At the PBE level, 4H-copper shows a Fermi-surface average of v_F of 9.710 10⁵ m/s. At the revPBE level, cubic elemental tantalum (Ta) (space group Im-3m, cubic) shows a mean density of states in a window of roughly ±0.2 eV centred on E_F of 1.367 states/eV per atom, a Fermi-surface average of v_F of 5.760 10⁵ m/s, a shear modulus (VRH average) of 64.94 GPa, a Hill Young's modulus E_H of 174.8 GPa, a c11 of 256.1 GPa and a c12 of 155.3 GPa. When it is measured, the shear modulus is 69 GPa (bcc (A2)), the Young's modulus is 186 GPa (body-centered cubic, 298 K), the C11 is 267 GPa (single crystal, 300 K) and the C12 is 161 GPa (bcc). According to optB88-vdW, cubic Mn₆AlGaC₂ (space group Fm-3m, cubic) (+1.6% uniaxial strain along [111]) has a total magnetic moment per atom of 0.78 μ_B/atom. At the PBE+D3(BJ) level, rhombohedral BiAlO₃ (space group R3m, rhombohedral) (-1.5% biaxial strain in the (0001) plane) shows a V/N of 10.9 Å3/atom. According to LDA, trigonal Ru₂IrNi (space group P3m1, trigonal) (remark: doubtful: it includes the strain energy of another functional's geometry) has a ΔH_f of 0.06 eV/atom. According to GFN1-xTB (tight binding), trigonal SnGe₉Si₂ (space group P3m1, trigonal) (+1.2% biaxial strain in the (0001) plane) has a calculated bandgap of 0.00 eV. At the PET-MAD-S 1.6 (machine-learned potential) level, rhombohedral CuBiTe₂ (space group R3m, rhombohedral) shows a ΔH_f of -0.01 eV/atom. Measurements on CuBiTe2 (phase not stated) find a formation enthalpy of -61.3 kJ/mol, or -0.159 eV/atom (298 K, EMF). At the LDA level, cubic titanium monoantimonide (TiSb) (space group Fm-3m, cubic) shows a mean density of states in a window of roughly ±0.2 eV centred on E_F of 1.087 states/eV per atom and a Fermi-surface average of v_F of 3.383 10⁵ m/s. According to GFN1-xTB (tight binding), hexagonal ordered W₀.₅Mo₀.₅Se₂ (space group P-6m2, hexagonal) (+1.5% biaxial strain in the (0001) plane) has an E(ε) − E(0) of 4.757 meV per atom and a mean biaxial stress (tension positive) of 2.537 GPa. At the PBEsol level, tetragonal NaSr₂SiI (space group P4mm, tetragonal) (-2% uniaxial strain along [001]) (remark: without LO-TO splitting) shows a highest optical phonon frequency at Γ of 304 cm-1. According to PBEsol, Sr2LaNbO6 (space group Pmm2) (remark: without LO-TO splitting) has a highest optical phonon frequency at Γ of 768 cm-1. At the PBE level, monoclinic InCuO (space group C2/m, monoclinic) shows a wavenumber of the lowest-lying optical phonon at the Brillouin zone centre (negative if imaginary) of -58.53 cm-1.